Computed values

1. WMoO4 (P-6m2), -0.5% uniaxial strain along [1-100]: DFT-LDA lowest ω_opt(Γ) (< 0 if imaginary) 31.77 cm^-1